- a free-standing (101) film of 6 cation layers cut from tetragonal (P42/nmc) HfO2, indexed on a 3.6 × 3.6 × 5.2 Å cell, bare, doped with 2 Y for Hf and 1 O vacancy per 45 Å² cell, dopants in the second cation layer: LDA on r2SCAN+rVV10 geometries (remark: the same calculation in r2SCAN+rVV10 missed its lab check; the doped film is only metastable; the doped film is only metastable with the dopants in the middle) segregation energy from the film's middle (negative if favorable) -0.484 eV per Y